DFT results

compound; system; method; remark; result
elementary step cyclo[C(C(C)(CH₃))CHCHC(CO)CHCH]* -> cyclo[C(C(C)(CH₃))CHCHC(C)CHCH]* + O* on the Ru(101̄1) surface; -; r2SCAN+rVV10//rev-vdW-DF2; not checked against measurements; ΔrE for separately adsorbed species -0.46 eV
loss of one H atom from adsorbed CH₂NH₂ to the surface, forming CHNH₂* and H*, on Si-terminated WSi₂(112) in the tetragonal phase; -; optB88-vdW//rev-vdW-DF2; "not checked against measurements; the surface itself rearranges"; ΔrE for separately adsorbed species 0.24 eV
hydrogenated amorphous silicon carbon nitride (SiCN:H) with 39 at.% H (model composition Si₃₆N₂₂C₂₈H₅₄); reaction Si-CH3 + H2 → Si-H + CH4 of one molecule with one Si-CH3 bond, attack at the Si of one SiN2C2 unit, 1.85 Å bond picked for low final-state energy, leaving C attached to 3 H and 1 Si at 108°, 110° and 114° to this bond; r2SCAN+rVV10; "this method missed its lab check on reaction energies; the glass is a bond-switching model"; E_products − E_reactants (free molecule and empty glass as reactants, byproduct removed to the gas phase) -0.62 eV
amorphous MoO₃ with 4.1 × 10¹⁴ OH/cm² (model of Mo native oxide); "reaction C2H5O* → C2H4O + H* at a full inhibitor layer of ethanol (bound by EtOH + OH* → C2H5O* + H2O; 3.4 per nm²), lateral cell area: 1.46 nm²"; optB88-vdW//r2SCAN+rVV10; "r2SCAN+rVV10 missed its lab check on layers' densities and losses; one patch of a glass that a learned potential made"; ΔEr (gaseous product desorbed) 1.59 eV
amorphous MgSiO₃ network; reaction Mg-O + HF → Mg-F + H-O of one molecule with one Mg-O bond, single site chosen for low TS energy, bond length: 1.86 Å, attacked Mg coordination: 5 O, leaving O coordination: 1 Si + 1 Mg, bond angle at that O: 148°; r2SCAN on r2SCAN+rVV10 geometries; "the same calculation in r2SCAN+rVV10 missed its lab check on reaction energies; a learned potential made the glass; the search is unsure in glasses with a metal; the molecule falls apart with no barrier; the attacked bond doesn't fully break"; energy of reaction from the separated gas molecule and glass, negative when energetically favored -0.72 eV
bare W(110); "reaction MoCl5 → MoCl4* + Cl* at a full inhibitor layer of aniline (bound by aniline → C6H6N* + ½ H2; 2.0 per nm²), 1.48 nm² cell"; r2SCAN+rVV10; "not checked against measurements; other bonds change too"; reaction energy to the adsorbed products, relative to the separated reactants -5.10 eV
dissociation of adsorbed SiHF₃ into adsorbed SiF₃ and H on Ni/Si-terminated NiSi(010) (b < a < c setting); -; RPBE//rev-vdW-DF2; not checked against measurements; ΔrE for separately adsorbed species -0.70 eV
a-Si₂N₂O with mixed termination (1.7 NH₂ + 3.4 OH + 3.4 NH per nm²); reaction O-H* + HfCp(NMe2)3 → O-Hf(NMe2)3* + CpH (HfCp(NMe2)3 = (cyclopentadienyl)tris(dimethylamido)hafnium), lateral cell area: 1.18 nm²; r2SCAN+rVV10; "not checked against measurements; its edge-sharing tetrahedra may be unusually reactive; one patch of a glass that a learned potential made; the gaseous product is hardly bound there; the slab has a lower form"; reaction energy to the adsorbed products, relative to the separated reactants -0.52 eV
otherwise hydrogen-terminated Si(001) 2x1 surface; reaction I* + H* → HI(g) (recombinative desorption) at the two atoms of one dimer (Ge-I and Ge-H), 2.36 nm² slab cell; r2SCAN+rVV10; "not checked against measurements; a structure isn't fully relaxed"; "reaction energy to the adsorbed products, before desorption 2.34 eV; energy of desorption of the gaseous product 0.19 eV"
breakdown of Co(PF₃)₂ already adsorbed on cobalt (0001) into Co(PF₃)* and PF₃*; -; r2SCAN+rVV10//rev-vdW-DF2; "this method puts whole depositions too far uphill; a bond is so stretched that an adsorbate may be little more than its pieces; a ligand is bound by another atom than usual"; ΔrE for separately adsorbed species -0.13 eV
a-SiO₂ with an OH site density of 4.1 sites/nm²; "reaction O-H* + Hf(NMe2)4 → O-Hf(NMe2)3* + HNMe2 (Hf(NMe2)4 = tetrakis(dimethylamido)hafnium) at a full inhibitor layer of methanesulfonic acid (bound by MeSO3H + OH* → CH3SO3* + H2O; 3.4 per nm²), less one molecule per cell,, lateral cell area: 1.45 nm²"; ωB97M-V//r2SCAN+rVV10; "not checked against measurements; one patch of a glass that a learned potential made; the slab has a lower form"; "reaction energy to the adsorbed products, relative to the separated reactants -1.31 eV; ΔE, separated reactants → separated products -0.71 eV"
clean Si(001)-2×1, strained by −3.0% in its plane; reaction N (adatom) + Si (top layer) → N (top layer) + Si (adatom) (an adatom's exchange into the top layer), 2.22 nm² cell; HSE06-D3(BJ)//r2SCAN+rVV10; not checked against measurements; ΔrE 0.12 eV
CHCCHCHC* → CCHCHC* + CH* on the Si-terminated C49-TiSi₂(021) surface (a < c < b); -; optB88-vdW//rev-vdW-DF2; not checked against measurements; ΔrE for separately adsorbed species -0.09 eV
β-Si3N4(0001) with 6.0 OH and 6.0 NH per nm²; reaction O-H* + HfCpCl3 → O-Hf(C5H5)Cl2* + HCl (HfCpCl3 = trichloro(cyclopentadienyl)hafnium), 1.50 nm² cell; HSE06-D3(BJ)//r2SCAN+rVV10; "not checked against measurements; the gaseous product is hardly bound there; the slab has a lower form"; reaction energy to the adsorbed products, relative to the separated reactants -0.22 eV
adsorbate-free Ge-terminated Si(001) surface with 2×1 periodicity; reaction C (adatom) + Ge (top layer) → C (top layer) + Ge (adatom) (an adatom's exchange into the top layer), 2.36 nm² slab cell; r2SCAN+rVV10; not checked against measurements; "ΔrE -1.34 eV; reaction energy to the product, at the best site found -1.55 eV"
acac* → CH₃CCHC(CH₃)O* + O* reaction on aluminum/cobalt-terminated CoAl(110); acac: acetylacetonate; r2SCAN+rVV10//rev-vdW-DF2; "not checked against measurements; the slab's lower magnetic state isn't used"; ΔrE for separately adsorbed species -0.36 eV
amorphous Zn₂SiO₄ network; reaction Si-O + HF → Si-F + H-O of one molecule with one Si-O bond, scission of one typical 1.65 Å bond, first shell of attacked Si: 4 O, of departing O: 1 Si + 2 Zn, O-centered angles involving this bond 117° and 134°; r2SCAN+rVV10; "this method missed its lab check on reaction energies; a learned potential made the glass; other bonds change too; the search is unsure in glasses with a metal"; energy of reaction from the separated gas molecule and glass, negative when energetically favored -0.15 eV
SiH₂OC(CH₃)(CHC(CH₃)(O))* → acac* + SiH₂* on Mo(111); acac: acetylacetonate; optB88-vdW//rev-vdW-DF2; not checked against measurements; ΔrE for separately adsorbed species -0.41 eV
amorphous SiOₓ with x = 1.75 (modelled as Si40O70); reaction Si-O + NH3 → Si-NH2 + H-O of one molecule with one Si-O bond, at one 1.63 Å bond picked for a low product, with the attacked Si bonded to 4 O, and the leaving O to 2 Si at an angle of 139° to the bond; r2SCAN on r2SCAN+rVV10 geometries; "the same calculation in r2SCAN+rVV10 missed its lab check on reaction energies; the glass is a bond-switching model"; energy of reaction from the separated gas molecule and glass, negative when energetically favored 0.00 eV
a-HfO₂ with an OH site density of 6.7 sites/nm²; "reaction [CH3S]* + Hf(NMe2)4 → NMe2* + [CH3S]Hf(NMe2)3 (Hf(NMe2)4 = tetrakis(dimethylamido)hafnium) at a full inhibitor layer of methanethiol (bound by MeSH + OH* → CH3S* + H2O; 3.3 per nm²), lateral cell area: 1.19 nm²"; optB88-vdW//r2SCAN+rVV10; "not checked against measurements; one patch of a glass that a learned potential made"; reaction energy to the adsorbed products, relative to the separated reactants -1.12 eV
amorphous WO3 with 4.1 OH per nm² (a model of tungsten's native oxide); reaction O-H* + Ru(dmpd)2 → O-Ru(dmpd)* + Hdmpd (Ru(dmpd)2 = bis(2,4-dimethylpentadienyl)ruthenium), 1.46 nm² cell; optB88-vdW//r2SCAN+rVV10; "not checked against measurements; one patch of a glass that a learned potential made"; "reaction energy to the adsorbed products, relative to the separated reactants -1.56 eV; ΔE, separated reactants → separated products -0.42 eV; energy required to desorb the gaseous product 1.14 eV"
reaction Rh(acac)(CO)2* + O* → Rh(CH3C(O)CHC(CH2)O)(CO)2* + OH* on Rh(111); acac: acetylacetonate; rev-vdW-DF2; this method puts whole depositions too far uphill; ΔrE for separately adsorbed species -0.15 eV
dissociation of SiH₂OCH(CH₂N(CH₃)₂)(CH₃)* into dmap* and SiH₂* on the Cu(111) surface; dmap: 1-dimethylamino-2-propoxide; r2SCAN+rVV10//rev-vdW-DF2; not checked against measurements; ΔrE for separately adsorbed species 0.44 eV
organosilicate glass (SiCOH) with CH2 as a quarter of its bridges (modelled as Si32C16O48H32); reaction Si-C + NH3 → Si-NH2 + H-C of one molecule with one Si-C bond, at one 1.84 Å bond picked for a low product, with the attacked Si bonded to 3 O and 1 C, and the leaving C to 2 H and 2 Si at angles of 106°, 111° and 117° to the bond; rev-vdW-DF2 on r2SCAN+rVV10 geometries; "the same calculation in r2SCAN+rVV10 missed its lab check on reaction energies; the glass is a bond-switching model"; energy of reaction from the separated gas molecule and glass, negative when energetically favored -0.58 eV
cyclo[CCHCH₂CH₂CHCHCHCH]* → cyclo[CCHCH₂CHCHCHCHCH]* + H* on Si-terminated IrSi(011) (b < a < c); -; optB88-vdW//rev-vdW-DF2; not checked against measurements; ΔrE for separately adsorbed species 0.26 eV
the reaction cyclo[CH2CH2CH2CHCH]* → cyclo[CH2CH2CHCHCH]* + H* on Si-terminated tetragonal MoSi2(112); -; r2SCAN+rVV10//rev-vdW-DF2; "not checked against measurements; the surface itself rearranges"; ΔrE for separately adsorbed species -0.06 eV
a-Al₂O₃ with an OH site density of 7.2 sites/nm²; "reaction [C2H5O]* + MoCl5 → Cl* + [C2H5O]MoCl4 at a full inhibitor layer of ethanol (bound by EtOH + OH* → C2H5O* + H2O; 5.4 per nm²), less one molecule per cell,, lateral cell area: 1.11 nm²"; r2SCAN+rVV10; "not checked against measurements; one patch of a glass that a learned potential made; the slab has a lower form"; ΔE, separated reactants → separated products 0.24 eV
elementary step SiF₃* + * → SiF₂* + F* on NbSi₂(101̄2) with Si termination; -; optB88-vdW//rev-vdW-DF2; not checked against measurements; ΔrE for separately adsorbed species 0.29 eV
elementary step SiF₃I* + * → SiF₂I* + F* on NiSi₂(111) with Si termination; -; optB88-vdW//rev-vdW-DF2; not checked against measurements; ΔrE for separately adsorbed species -0.72 eV
AlH(CH₃)F* fragmentation step giving AlHF* + CH₃* on an IrAl(110) slab with an Al/Ir mixed termination; -; optB88-vdW//rev-vdW-DF2; "this method puts whole depositions too far uphill; a bond is so stretched that an adsorbate may be little more than its pieces"; ΔrE for separately adsorbed species 0.36 eV
Mo(NH₃)F* rearrangement to Mo(NH₂)(HF)* over Mo/N-terminated β-Mo₂N(001); -; RPBE//rev-vdW-DF2; this method puts whole depositions too far uphill; ΔrE for separately adsorbed species 0.98 eV
amorphous Al₃O₃N network; reaction Al-N + H2O → Al-OH + H-N of one molecule with one Al-N bond, mean from a sample of 3 typical bonds; r2SCAN+rVV10; "this method missed its lab check on reaction energies; a learned potential made the glass; the search is unsure in glasses with a metal; many such bonds gave no path; at some sites the attacked bond doesn't fully break"; energy of reaction from the separated gas molecule and glass, negative when energetically favored 0.36 eV